DFT results

Task: estimate the r2SCAN+rVV10 on rescaled rev-vdW-DF2 geometries result for substitutional C at the Ru site 4.3 Å below the Al-terminated RuAl(100) surface (optimized geometry has C off its nominal site) (remark: the same calculation in rev-vdW-DF2 missed its lab check on pure metals).
Answer: formation energy of substitutional C at the Ru site with respect to CH₄(g) − 2 H₂(g) and Ru(s) 4.22 eV

Task: estimate the optB88-vdW//r2SCAN+rVV10 result for bis(2,4-dimethylpentadienyl)ruthenium adsorbed on a full inhibitor layer of acetic acid (bound by AcOH + NH2* → C2H3O2* + NH3; 4.3 per nm²) on amorphous Si₃N₄ with 4.3×10¹⁴ cm⁻² NH₂ and 4.3×10¹⁴ cm⁻² NH (simulation cell cross-section 1.16 nm²) (remark: not checked against measurements; one patch of a glass that a learned potential made; the slab has a lower form).
Answer: ΔE_ads for the molecularly adsorbed state (negative = stable) -1.03 eV